Relaxed structures from a DFT study of interstitial H near the interface of SiO2 on Ge(001)

They can include metastable forms and reference structures, such as a clean host or a free molecule. Learned potentials proposed many of the starting structures, and made any amorphous part.

A periodic cell (Ge96H5O71Si30, charge -1), relaxed in r2SCAN:
202
Lattice="11.3532 0 0 0 11.3532 0 -0.0758 -0.4005 28.642" pbc="T T T"
Ge 0.37 7.07 0.254
O 5.69 11.134 0.423
O 0.302 5.347 0.653
Ge 9.729 10.188 0.696
Ge 6.962 6.889 0.792
Ge 10.282 4.241 0.939
Ge 6.633 1.134 1.08
Ge 2.022 1.862 1.117
Ge 3.56 3.819 1.097
Ge 4.528 9.988 1.114
Ge 8.453 5.451 2.139
Ge 11.089 8.552 2.08
Ge 2.514 5.764 2.226
Ge 8.4 -0.002 2.34
Ge 0.082 2.673 2.381
Ge 5.393 2.771 2.355
Ge 5.67 8.283 2.388
Ge 2.869 11.28 2.363
Ge 9.847 6.978 3.579
Ge 1.37 9.739 3.573
Ge 9.938 1.284 3.729
Ge 7.055 4.067 3.651
Ge 4.216 6.777 3.706
Ge 7.121 9.758 3.735
Ge 1.435 4.185 3.79
Ge 4.238 1.251 3.886
Ge 2.815 8.317 5.033
Ge 8.492 2.695 5.113
Ge 5.717 5.504 5.141
Ge 11.277 5.571 5.087
Ge 8.512 8.332 5.135
Ge -0.003 11.153 5.086
Ge 2.782 2.696 5.208
Ge 5.685 11.155 5.185
Ge 9.873 4.162 6.528
Ge 1.367 6.969 6.519
Ge 4.181 9.747 6.521
Ge 9.931 9.763 6.542
Ge 1.368 1.245 6.558
Ge 7.093 1.265 6.561
Ge 4.261 4.102 6.563
Ge 7.087 6.931 6.568
Ge 11.3 2.71 7.921
Ge 2.804 5.533 7.933
Ge 5.622 8.343 7.932
Ge 5.656 2.677 7.986
Ge 8.488 5.537 8.002
Ge -0.02 8.367 7.99
Ge 2.794 11.185 7.961
Ge 8.505 11.189 7.955
Ge 9.905 1.292 9.349
Ge 7.043 9.767 9.35
Ge 4.222 1.241 9.384
Ge 1.391 4.1 9.364
Ge 7.07 4.109 9.404
Ge 4.217 6.941 9.37
Ge 9.909 6.942 9.422
Ge 1.383 9.798 9.411
Ge 11.306 -0.095 10.789
Ge 2.8 2.664 10.796
Ge 8.49 2.668 10.791
Ge -0.01 5.511 10.814
Ge 5.629 5.524 10.799
Ge 2.822 8.372 10.789
Ge 8.45 8.378 10.801
Ge 5.639 11.172 10.796
Ge 7.069 1.238 12.196
Ge 4.231 4.079 12.206
Ge 9.922 4.057 12.214
Ge 1.412 6.969 12.197
Ge 7.023 6.96 12.235
Ge 4.217 9.775 12.248
Ge 9.844 9.868 12.18
Ge 1.373 1.274 12.26
Ge 11.316 8.478 13.5
Ge 5.67 2.637 13.606
Ge 2.826 5.516 13.595
Ge 8.471 5.489 13.557
Ge 2.766 -0.184 13.673
Ge 8.43 -0.133 13.705
Ge 11.312 2.667 13.721
Ge 5.596 8.362 13.71
Ge 9.934 6.978 14.807
Ge 4.192 1.264 15.034
Ge 7.101 4.054 15.006
Ge 1.354 4.205 15.068
Ge 4.156 6.936 15.117
Ge 1.359 9.742 15.117
Ge 9.864 1.251 15.175
Ge 6.997 9.782 15.154
Ge 0.381 6.167 16.208
Ge 3.058 2.999 16.305
Ge 5.509 5.294 16.345
Ge 8.712 8.444 16.279
Ge 8.807 3.046 16.442
Ge 2.244 7.833 16.363
Ge 5.543 -0.11 16.525
Ge 11.029 10.89 16.52
H 9.892 4.108 16.609
O 4.245 4.18 16.903
O 9.983 9.51 16.863
O 6.609 1.011 17.388
O 2.444 2.339 17.848
O 6.467 5.679 17.809
O 10.843 6.047 17.76
O 8.275 7.649 17.791
H 2.527 8.162 17.826
O 4.592 10.435 17.817
O 8.376 2.71 18.143
O 5.704 8.093 18.138
O 11.297 -0.029 18.234
Si 6.937 7.083 18.474
Si 7.031 1.959 18.63
O 1.237 4.504 18.755
Si 5.157 9.391 18.924
O 5.883 3.02 19
Si 2.211 3.282 19.134
Si 0.114 5.582 19.173
O 8.92 10.624 19.325
Si 10.525 10.741 19.538
O 3.556 3.968 19.676
O 6.384 10.011 19.75
O 0.776 6.87 19.903
O 10.995 9.244 19.928
O 7.245 1.121 19.991
O 4.023 8.901 19.95
O 10.356 4.899 20.112
O 7.258 7.028 20.083
Si 5.065 3.767 20.151
Si 7.611 10.923 20.217
O 1.611 2.416 20.362
O 5.582 5.237 20.498
O 10.826 0.383 20.779
Si 0.459 8.185 20.792
O 9.522 2.631 21.243
Si 6.866 5.897 21.188
Si 9.549 4.247 21.343
O 8.043 4.802 21.309
Si 3.368 8.421 21.338
O 1.826 8.898 21.294
O 3.348 6.796 21.467
O 5.1 2.978 21.567
O 1.66 4.567 21.848
O 7.865 10.649 21.782
Si 10.424 1.454 21.912
Si 1.606 2.919 21.906
O 11.051 7.675 22.136
Si 2.662 5.713 22.47
O 0.349 2.183 22.579
O 4.151 9.123 22.567
O 10.29 4.629 22.736
O 6.468 6.409 22.683
O 2.871 2.455 22.781
Si 4.248 3.292 22.911
O 9.66 0.669 23.106
O 3.872 4.859 23.139
Si 8.165 0.07 23.171
O 7.172 1.328 23.377
O 4.849 0.191 23.513
O 1.778 6.599 23.497
Si 0.368 7.412 23.597
Si 4.295 10.07 23.875
O 5.103 2.756 24.149
Si 5.793 1.3 24.215
Si 9.904 5.163 24.209
O 8.329 5.418 24.164
Si 7.027 6.343 24.219
O 0.611 8.851 24.271
O 7.907 10.379 24.373
O 10.71 6.535 24.492
O 2.837 10.287 24.52
O 7.444 7.838 24.629
O 5.4 9.438 24.883
Si 6.993 9.293 25.155
Si 1.623 9.566 25.297
O 10.199 4.116 25.406
O 6.11 5.696 25.409
O 6.076 0.999 25.784
O 8.291 2.405 26.074
O 2.301 8.426 26.222
O 0.776 10.615 26.198
Si 9.193 3.652 26.597
H 9.549 8.257 26.564
O 7.335 9.392 26.739
Si 6.865 2.024 26.771
Si 6.525 4.953 26.818
O 6.005 3.412 26.857
O 8.158 4.877 26.938
H 10.772 6.859 27.649
Si 8.537 8.653 27.568
Si 2.459 8.372 27.83
Si 0.78 10.877 27.809
O 9.972 3.222 27.93
O 1.643 0.857 28.088
O 5.935 5.719 28.121
O 7.192 1.406 28.207
H 3.922 3.511 28.277
O 1.971 6.927 28.341
O 3.958 8.729 28.271
O 8.036 7.386 28.422
O 10.702 -0.325 28.533
O 1.46 9.522 28.451

A periodic cell (Ge96H5O71Si30, charge +1), relaxed in r2SCAN:
202
Lattice="11.3532 0 0 0 11.3532 0 -0.0758 -0.4005 28.642" pbc="T T T"
O 5.638 11.255 0.321
O 11.308 5.719 0.357
Ge 9.775 10.054 0.71
Ge 6.995 6.91 0.766
Ge 10.287 4.388 0.937
Ge 6.696 1.129 1.042
Ge 3.62 3.676 1.027
Ge 4.506 10.083 1.008
Ge 1.973 1.833 1.091
Ge 1.14 6.791 1.143
Ge 8.432 5.481 2.18
Ge 11.185 8.564 2.181
Ge 0.068 2.742 2.329
Ge 5.451 2.739 2.347
Ge 5.699 8.41 2.278
Ge 8.43 11.3 2.298
Ge 2.714 5.462 2.416
Ge 2.854 11.298 2.361
Ge 9.823 7.03 3.609
Ge 9.901 1.343 3.679
Ge 7.007 4.118 3.661
Ge 4.225 6.948 3.661
Ge 7.108 9.806 3.747
Ge 1.34 9.851 3.651
Ge 4.222 1.28 3.872
Ge 1.338 4.13 3.898
Ge 8.454 2.734 5.099
Ge 5.639 5.559 5.113
Ge 11.23 5.624 5.128
Ge 2.773 8.401 5.056
Ge 11.305 11.257 5.112
Ge 2.783 2.699 5.249
Ge 8.482 8.375 5.152
Ge 5.662 11.199 5.189
Ge 9.838 4.18 6.539
Ge 1.357 7.003 6.533
Ge 4.176 9.79 6.539
Ge 9.904 9.817 6.545
Ge 1.338 1.289 6.596
Ge 7.076 1.301 6.563
Ge 4.229 4.152 6.577
Ge 7.035 6.973 6.552
Ge 11.274 2.754 7.948
Ge 5.602 8.38 7.949
Ge 5.642 2.718 7.982
Ge 2.779 5.57 7.957
Ge 8.439 5.567 7.987
Ge 11.312 8.414 7.984
Ge 2.768 11.215 7.975
Ge 8.481 11.227 7.968
Ge 4.201 1.283 9.381
Ge 9.884 1.323 9.363
Ge 1.363 4.141 9.383
Ge 7.047 4.14 9.412
Ge 4.2 6.976 9.384
Ge 9.874 6.981 9.401
Ge 1.359 9.828 9.422
Ge 7.022 9.804 9.36
Ge 5.614 -0.145 10.796
Ge 11.286 -0.066 10.8
Ge 2.778 2.697 10.801
Ge 8.47 2.701 10.797
Ge 5.61 5.553 10.807
Ge 11.305 5.555 10.811
Ge 2.801 8.404 10.795
Ge 8.431 8.411 10.802
Ge 7.05 1.264 12.193
Ge 4.214 4.104 12.212
Ge 9.901 4.091 12.216
Ge 1.389 7 12.194
Ge 7.009 6.987 12.235
Ge 4.197 9.808 12.25
Ge 9.825 9.894 12.187
Ge 1.358 1.303 12.266
Ge 11.302 8.507 13.503
Ge 5.654 2.656 13.606
Ge 2.804 5.542 13.591
Ge 8.453 5.518 13.563
Ge 2.753 -0.154 13.68
Ge 8.408 -0.106 13.706
Ge 11.296 2.701 13.717
Ge 5.578 8.387 13.703
Ge 9.926 7 14.806
Ge 4.19 1.282 15.044
Ge 7.083 4.073 15.001
Ge 1.344 4.227 15.069
Ge 4.139 6.96 15.11
Ge 1.345 9.771 15.117
Ge 6.977 9.8 15.147
Ge 9.847 1.285 15.166
Ge 0.376 6.192 16.206
Ge 3.05 3.017 16.303
Ge 5.489 5.309 16.336
Ge 8.703 8.473 16.265
Ge 8.793 3.074 16.441
Ge 2.234 7.862 16.36
Ge 5.532 -0.108 16.539
Ge 11.015 10.927 16.51
H 9.87 4.145 16.603
O 9.968 9.547 16.84
O 4.226 4.206 16.911
O 6.639 0.986 17.382
O 2.446 2.326 17.832
O 6.476 5.686 17.777
O 10.854 6.053 17.76
O 8.275 7.666 17.768
H 2.525 8.193 17.821
O 4.589 10.438 17.835
O 8.372 2.721 18.137
O 5.701 8.094 18.126
O 11.279 0.014 18.218
Si 6.941 7.089 18.447
Si 7.046 1.938 18.628
O 1.261 4.497 18.731
Si 5.164 9.385 18.933
O 5.873 2.973 18.997
Si 2.208 3.258 19.126
Si 0.144 5.576 19.161
O 8.946 10.573 19.347
Si 10.551 10.733 19.525
O 3.553 3.909 19.709
O 6.399 10 19.747
O 0.825 6.854 19.891
O 11.084 9.245 19.861
O 7.289 1.102 19.985
O 4.054 8.88 19.98
Si 5.074 3.734 20.15
O 10.388 4.892 20.105
O 7.272 7.016 20.053
Si 7.633 10.899 20.218
O 1.573 2.397 20.34
O 5.594 5.216 20.453
O 10.845 0.347 20.79
Si 0.501 8.18 20.759
Si 6.881 5.87 21.134
O 9.548 2.61 21.22
Si 9.565 4.223 21.309
O 8.059 4.781 21.281
O 1.858 8.869 21.322
Si 3.398 8.388 21.361
O 3.37 6.762 21.49
O 5.151 2.985 21.589
O 1.663 4.536 21.844
O 7.864 10.626 21.792
Si 10.443 1.434 21.904
Si 1.611 2.888 21.886
O 11.045 7.681 22.083
Si 2.656 5.681 22.473
O 0.361 2.162 22.586
O 6.487 6.383 22.64
O 4.184 9.062 22.611
O 2.893 2.413 22.733
O 10.282 4.603 22.725
Si 4.253 3.267 22.907
O 9.665 0.668 23.106
Si 8.181 0.049 23.17
O 3.857 4.826 23.167
O 7.175 1.294 23.403
O 1.742 6.565 23.482
Si 0.352 7.412 23.542
O 4.859 0.129 23.57
Si 4.338 9.995 23.923
Si 5.792 1.267 24.224
O 5.086 2.715 24.162
Si 9.899 5.171 24.17
O 8.302 5.332 24.198
Si 7.039 6.316 24.159
O 0.613 8.846 24.224
O 10.648 6.571 24.434
O 7.957 10.355 24.388
O 7.516 7.783 24.597
O 2.898 10.181 24.614
O 5.475 9.377 24.921
Si 7.073 9.237 25.143
Si 1.612 9.498 25.296
O 10.238 4.186 25.431
O 6.077 5.715 25.365
O 6.102 1.005 25.807
O 8.267 2.517 26.045
O 2.176 8.313 26.248
O 0.771 10.565 26.187
Si 9.256 3.659 26.581
H 9.787 8.157 26.579
O 7.489 9.263 26.728
Si 6.873 2.047 26.762
Si 6.392 4.985 26.772
O 5.999 3.437 26.857
O 8.136 4.957 26.944
H 8.404 5.847 27.425
Si 8.699 8.512 27.518
Si 2.425 8.361 27.837
Si 0.741 10.827 27.789
O 9.912 3.265 27.969
O 1.557 0.839 28.078
O 5.914 5.764 28.098
O 7.249 1.487 28.206
H 3.875 3.631 28.229
O 8.201 7.084 28.187
O 3.932 8.83 28.175
O 2.082 6.914 28.434
O 1.433 9.503 28.477
O 10.64 10.935 28.488

A periodic cell (Ge96H5O71Si30, charge +1), relaxed in r2SCAN:
202
Lattice="11.3532 0 0 0 11.3532 0 -0.0758 -0.4005 28.642" pbc="T T T"
O 5.621 11.212 0.34
O 0.01 5.679 0.4
Ge 9.802 10.131 0.611
Ge 6.926 6.886 0.772
Ge 10.144 4.259 0.927
Ge 6.678 1.102 1.036
Ge 3.649 3.683 1.027
Ge 4.5 10.039 1.041
Ge 2.004 1.838 1.08
Ge 1.226 6.9 1.247
Ge 8.384 5.494 2.178
Ge 11.126 8.616 2.18
Ge 0.061 2.701 2.311
Ge 5.661 8.346 2.312
Ge 8.426 11.271 2.27
Ge 5.454 2.716 2.357
Ge 2.85 11.289 2.362
Ge 2.745 5.446 2.45
Ge 9.822 7.011 3.602
Ge 9.882 1.31 3.673
Ge 7.011 4.093 3.67
Ge 4.21 6.949 3.723
Ge 1.333 9.846 3.66
Ge 7.097 9.775 3.724
Ge 4.216 1.264 3.877
Ge 1.309 4.118 3.884
Ge 8.453 2.712 5.104
Ge 5.64 5.536 5.128
Ge 11.222 5.615 5.132
Ge 2.748 8.393 5.086
Ge 8.471 8.36 5.144
Ge 11.293 11.244 5.117
Ge 2.769 2.688 5.239
Ge 5.666 11.179 5.18
Ge 9.829 4.166 6.54
Ge 1.34 6.991 6.55
Ge 4.173 9.785 6.542
Ge 9.893 9.798 6.545
Ge 1.327 1.28 6.595
Ge 7.069 1.282 6.564
Ge 4.216 4.134 6.578
Ge 7.033 6.961 6.556
Ge 5.597 8.37 7.949
Ge 5.631 2.701 7.981
Ge 11.268 2.745 7.95
Ge 2.773 5.558 7.96
Ge 8.434 5.556 7.99
Ge 11.296 8.401 7.994
Ge 2.763 11.209 7.974
Ge 8.473 11.211 7.968
Ge 4.193 1.272 9.385
Ge 9.876 1.311 9.36
Ge 1.356 4.131 9.386
Ge 7.037 4.128 9.408
Ge 4.194 6.967 9.383
Ge 9.864 6.97 9.41
Ge 1.353 9.819 9.419
Ge 7.015 9.793 9.363
Ge 11.281 -0.074 10.798
Ge 2.773 2.689 10.803
Ge 8.462 2.691 10.793
Ge 5.604 5.544 10.805
Ge 11.3 5.546 10.814
Ge 2.796 8.397 10.793
Ge 8.422 8.402 10.807
Ge 5.607 11.199 10.797
Ge 7.044 1.257 12.193
Ge 4.208 4.098 12.21
Ge 9.893 4.081 12.214
Ge 1.383 6.994 12.193
Ge 7.001 6.979 12.236
Ge 4.191 9.8 12.249
Ge 9.819 9.888 12.185
Ge 1.352 1.295 12.265
Ge 11.297 8.503 13.501
Ge 5.649 2.652 13.603
Ge 2.801 5.538 13.588
Ge 8.446 5.51 13.56
Ge 2.748 -0.159 13.678
Ge 8.404 -0.112 13.704
Ge 11.29 2.693 13.715
Ge 5.573 8.382 13.702
Ge 9.919 6.995 14.8
Ge 4.184 1.279 15.039
Ge 7.076 4.069 14.999
Ge 1.338 4.223 15.062
Ge 4.135 6.956 15.107
Ge 1.34 9.767 15.115
Ge 6.974 9.795 15.146
Ge 9.841 1.279 15.165
Ge 0.372 6.189 16.196
Ge 3.044 3.015 16.298
Ge 5.484 5.309 16.333
Ge 8.698 8.465 16.265
Ge 8.79 3.074 16.435
Ge 2.229 7.858 16.355
Ge 5.532 -0.105 16.53
Ge 11.01 10.922 16.51
H 9.868 4.145 16.591
O 9.969 9.537 16.83
O 4.215 4.208 16.902
O 6.641 0.993 17.364
O 10.848 6.055 17.746
O 2.436 2.328 17.824
O 6.469 5.691 17.771
O 8.275 7.661 17.768
H 2.519 8.187 17.817
O 4.586 10.444 17.823
O 8.369 2.725 18.129
O 5.703 8.104 18.109
O 11.276 0.008 18.215
Si 6.934 7.092 18.446
Si 7.039 1.943 18.616
O 1.268 4.514 18.71
Si 5.16 9.39 18.921
O 5.864 2.977 18.977
Si 2.201 3.266 19.116
Si 0.141 5.58 19.148
O 8.938 10.585 19.336
Si 10.542 10.737 19.526
O 3.55 3.905 19.703
O 6.392 10.007 19.74
O 0.813 6.862 19.878
O 11.066 9.247 19.866
O 7.276 1.109 19.972
O 4.042 8.882 19.954
Si 5.072 3.734 20.14
O 10.386 4.884 20.08
O 7.255 7.026 20.052
Si 7.625 10.908 20.211
O 1.552 2.413 20.327
O 5.592 5.216 20.436
O 10.841 0.356 20.783
Si 0.493 8.182 20.756
Si 6.872 5.873 21.133
O 9.541 2.616 21.211
Si 9.564 4.231 21.296
O 8.059 4.791 21.258
Si 3.393 8.392 21.341
O 1.853 8.874 21.307
O 3.368 6.767 21.467
O 5.156 2.985 21.578
O 1.661 4.549 21.832
O 7.858 10.645 21.783
Si 10.438 1.445 21.898
Si 1.604 2.901 21.875
O 11.047 7.678 22.084
Si 2.662 5.688 22.459
O 0.358 2.172 22.578
O 6.468 6.37 22.636
O 4.184 9.074 22.582
O 2.891 2.421 22.71
O 10.298 4.617 22.697
Si 4.254 3.269 22.894
O 9.663 0.678 23.098
O 3.86 4.829 23.148
Si 8.176 0.067 23.164
O 7.171 1.311 23.4
O 1.76 6.58 23.474
Si 0.357 7.406 23.54
O 4.862 0.135 23.555
Si 4.344 10 23.898
O 8.315 5.34 24.142
Si 5.788 1.273 24.226
O 5.073 2.715 24.155
Si 9.904 5.16 24.154
Si 7.043 6.311 24.155
O 0.606 8.842 24.228
O 10.676 6.549 24.438
O 7.952 10.368 24.373
O 7.523 7.796 24.542
O 2.898 10.183 24.586
O 5.471 9.375 24.895
Si 7.072 9.234 25.109
Si 1.619 9.505 25.277
O 10.225 4.152 25.393
O 6.116 5.717 25.373
O 6.089 1.003 25.806
O 8.308 2.429 26.077
O 2.195 8.322 26.233
O 0.791 10.578 26.179
Si 9.192 3.696 26.55
H 9.659 7.945 26.606
O 7.476 9.262 26.694
Si 6.874 2.047 26.759
O 6.012 3.436 26.85
Si 6.523 4.978 26.774
O 8.158 4.908 26.932
Si 8.644 8.501 27.528
Si 2.42 8.36 27.82
Si 0.797 10.865 27.773
O 10.029 3.318 27.892
O 1.66 0.853 28.05
H 0.196 5.122 28.12
O 5.926 5.762 28.073
O 7.226 1.47 28.215
H 3.913 3.654 28.235
O 3.926 8.751 28.224
O 1.984 6.909 28.388
O 10.731 -0.311 28.529
O 8.096 7.374 28.535
O 1.452 9.518 28.461

A periodic cell (Ge96H5O71Si30, charge +1), relaxed in r2SCAN:
202
Lattice="11.3532 0 0 0 11.3532 0 -0.0758 -0.4005 28.642" pbc="T T T"
O 0.101 5.609 0.277
O 6.323 10.62 0.4
Ge 9.655 10.088 0.68
Ge 6.829 6.837 0.82
Ge 10.333 4.36 0.86
Ge 3.61 3.674 0.969
Ge 6.885 1.068 1.064
Ge 1.967 1.826 1.065
Ge 1.167 6.776 1.08
Ge 4.632 9.878 1.051
Ge 8.505 5.523 2.077
Ge 11.132 8.529 2.085
Ge 0.072 2.735 2.331
Ge 5.434 2.668 2.259
Ge 2.963 11.309 2.289
Ge 2.718 5.452 2.407
Ge 8.568 -0.026 2.461
Ge 5.622 8.201 2.463
Ge 7.055 4.104 3.544
Ge 1.359 9.827 3.54
Ge 9.827 7.023 3.595
Ge 9.972 1.398 3.794
Ge 4.128 6.869 3.81
Ge 7.09 9.778 3.752
Ge 4.247 1.272 3.872
Ge 1.338 4.125 3.883
Ge 8.449 2.771 5.11
Ge 5.659 5.477 5.105
Ge 11.234 5.621 5.12
Ge 2.702 8.392 5.087
Ge 8.488 8.361 5.148
Ge 0.023 11.232 5.103
Ge 2.79 2.695 5.234
Ge 5.667 11.181 5.198
Ge 9.839 4.193 6.55
Ge 7.043 6.937 6.535
Ge 4.161 9.778 6.534
Ge 9.932 9.797 6.527
Ge 1.372 1.271 6.601
Ge 7.083 1.298 6.558
Ge 4.247 4.109 6.588
Ge 1.326 6.989 6.564
Ge 11.28 2.738 7.933
Ge 2.791 5.554 7.948
Ge 5.599 8.353 7.926
Ge 8.502 11.217 7.943
Ge 5.649 2.688 8.003
Ge 8.444 5.565 8.004
Ge 11.296 8.397 8.011
Ge 2.785 11.203 7.994
Ge 7.031 9.788 9.333
Ge 4.212 1.262 9.404
Ge 9.889 1.309 9.354
Ge 1.371 4.123 9.372
Ge 7.051 4.128 9.418
Ge 4.204 6.962 9.38
Ge 9.867 6.971 9.428
Ge 1.363 9.814 9.427
Ge 11.287 -0.078 10.796
Ge 2.782 2.686 10.805
Ge 8.477 2.684 10.795
Ge 5.612 5.545 10.81
Ge 11.315 5.534 10.809
Ge 2.805 8.386 10.797
Ge 8.421 8.403 10.807
Ge 5.631 11.184 10.796
Ge 7.055 1.252 12.197
Ge 4.215 4.099 12.213
Ge 9.911 4.07 12.214
Ge 1.391 6.98 12.198
Ge 7.005 6.981 12.246
Ge 4.212 9.785 12.247
Ge 9.826 9.881 12.182
Ge 1.356 1.289 12.26
Ge 11.292 8.482 13.498
Ge 5.654 2.654 13.607
Ge 2.812 5.533 13.603
Ge 8.459 5.502 13.55
Ge 2.755 -0.174 13.655
Ge 8.416 -0.122 13.702
Ge 11.302 2.682 13.723
Ge 5.584 8.381 13.728
Ge 9.913 6.982 14.811
Ge 4.172 1.273 15.015
Ge 7.098 4.069 14.999
Ge 1.345 4.215 15.074
Ge 4.146 6.947 15.131
Ge 1.355 9.742 15.091
Ge 9.852 1.256 15.164
Ge 6.996 9.803 15.166
Ge 0.364 6.173 16.211
Ge 3.052 3.002 16.303
Ge 8.697 8.443 16.297
Ge 8.804 3.053 16.43
Ge 5.518 5.309 16.354
Ge 2.226 7.844 16.365
Ge 5.527 -0.082 16.51
Ge 11.03 10.884 16.483
H 9.898 4.108 16.582
O 10.016 9.478 16.819
O 4.266 4.168 16.86
O 6.537 1.087 17.368
O 10.82 6.013 17.748
O 6.464 5.677 17.828
O 8.267 7.66 17.814
H 2.505 8.2 17.821
O 4.567 10.423 17.759
O 2.467 2.352 17.851
O 8.368 2.72 18.121
O 5.69 8.08 18.11
O -0.024 -0.041 18.182
Si 6.924 7.087 18.494
Si 7.008 2.002 18.622
O 1.175 4.45 18.785
Si 5.14 9.39 18.876
O 5.906 3.094 19.026
Si 2.241 3.299 19.141
Si 0.09 5.574 19.174
O 8.92 10.666 19.214
Si 10.522 10.755 19.479
O 3.569 4.084 19.592
O 6.383 10.023 19.666
O 0.771 6.884 19.847
O 4.008 8.909 19.903
O 10.957 9.258 19.906
O 7.228 1.129 19.956
O 10.323 4.956 20.144
O 7.226 7.046 20.108
Si 7.616 10.929 20.127
Si 5.041 3.82 20.155
O 1.76 2.392 20.391
O 5.57 5.258 20.607
O 10.817 0.427 20.693
Si 0.44 8.191 20.745
O 9.503 2.66 21.222
O 1.806 8.907 21.245
Si 6.862 5.94 21.253
Si 3.345 8.429 21.287
Si 9.535 4.271 21.367
O 8.036 4.844 21.377
O 3.334 6.807 21.442
O 4.978 2.959 21.528
O 7.905 10.618 21.678
Si 10.421 1.472 21.85
O 1.682 4.563 21.826
Si 1.636 2.914 21.922
O 11.042 7.659 22.089
Si 2.669 5.718 22.45
O 0.343 2.19 22.527
O 4.131 9.141 22.508
O 10.282 4.61 22.773
O 6.507 6.48 22.762
O 2.838 2.488 22.904
Si 4.231 3.308 22.924
O 9.677 0.655 23.035
Si 8.195 0.03 23.068
O 3.885 4.884 23.141
O 7.183 1.271 23.294
O 4.817 0.205 23.471
O 1.767 6.59 23.476
Si 0.36 7.403 23.545
Si 4.303 10.067 23.816
Si 5.811 1.29 24.131
O 5.168 2.768 24.107
Si 9.907 5.172 24.233
O 8.323 5.39 24.241
O 0.62 8.845 24.214
O 7.967 10.302 24.241
Si 7.037 6.336 24.305
O 10.691 6.563 24.466
O 2.876 10.238 24.542
O 7.469 7.795 24.837
O 5.442 9.424 24.779
Si 7.026 9.316 25.096
Si 1.629 9.522 25.255
O 10.226 4.165 25.467
O 6.102 5.647 25.474
O 6.12 0.965 25.701
O 8.326 2.411 26.049
O 2.248 8.366 26.218
O 0.783 10.57 26.158
Si 9.204 3.661 26.614
O 7.315 9.71 26.649
Si 6.908 1.962 26.698
H 10.391 7.697 26.67
O 6.025 3.318 26.891
Si 6.51 4.876 26.86
O 8.142 4.849 27.028
H 10.364 7.562 27.401
Si 2.479 8.396 27.805
Si 0.714 10.808 27.754
O 9.938 3.161 27.962
O 1.467 0.851 28.074
O 7.238 1.231 28.104
O 4.01 8.846 28.139
H 3.848 3.641 28.173
O 5.867 5.532 28.211
Si 7.463 9.313 28.18
O 2.158 6.957 28.431
O 7.291 7.743 28.382
O 10.583 10.837 28.388
O 1.497 9.538 28.459
